Q: What does PBE give for tungsten hafnium tin sulfide (W₂HfSnS₈) (C2/m, No. 12)?
A: The formation energy from the elements is -0.9 eV/atom.

Task: estimate the PBE result for HfTiSi₂O₈ (I-4m2, No. 119).
Answer: formation energy from the elements -2.9 eV/atom

Q: What does SevenNet-l3i5 (machine-learned potential) give for Y2ScAlO6 (P4/mmm)?
A: The formation energy from the elements is -3.1 eV/atom.

Task: estimate the PBEsol result for SnGeSi14 (P-4m2).
Answer: formation energy from the elements 0.0 eV/atom

Task: estimate the PBE result for zinc indium aluminum oxide (Zn₂InAl₃O₈) (R-3m, No. 166) (remark: doubtful: it includes the strain energy of another functional's geometry).
Answer: formation energy from the elements -2.3 eV/atom

Q: What does SevenNet-l3i5 (machine-learned potential) give for ordered W₀.₅Mo₀.₅N (P-3m1, No. 164)?
A: The formation energy from the elements is -0.3 eV/atom.

Q: What does PET-OMat-S (machine-learned potential) give for cesium barium iodide (CsBaI₃) (Pnma, No. 62)?
A: The formation energy from the elements is -1.8 eV/atom.

Q: What does PBE give for Ga₃P₂As (Imm2, No. 44)?
A: The formation energy from the elements is -0.4 eV/atom.

Q: What does SevenNet-l3i5 (machine-learned potential) give for Zn₆S₅Te (P3m1, No. 156)?
A: The formation energy from the elements is -0.7 eV/atom.

Q: What does PBEsol give for MgZn4O5 (I-4)?
A: The formation energy from the elements is -1.7 eV/atom.

Q: What does PET-OMAD-S (machine-learned potential) give for MgIn3 (Pm-3m)?
A: The formation energy from the elements is -0.1 eV/atom.

Q: What does PBE give for ordered Sn₀.₂₅Ge₀.₇₅ (P6₃mc, No. 186)?
A: The formation energy from the elements is 0.1 eV/atom.